MgAuF3 in Pm-3m by PET-MAD-S 1.6 (machine-learned potential) → bulk modulus 101 GPa
Ca3Hf3Cd2C2 in No. 115, ε_biax = +1.5% in the (001) plane by DFT-PBEsol → total energy per atom referenced to zero strain 4.665 meV per atom, average in-plane normal stress (+ tensile, − compressive) 2.359 GPa